Ni(111) with adsorbed CH₃CCH by optB88-vdW//rev-vdW-DF2 (remark: the same calculation in rev-vdW-DF2 missed its lab check on binding energies) -> ΔG_ads (harmonic approximation, 200 °C, 10 Pa) -1.28 eV, ΔG_ads (harmonic approximation, 300 °C, 10 Pa) -1.02 eV, ΔG_ads (harmonic approximation, 400 °C, 10 Pa) -0.76 eV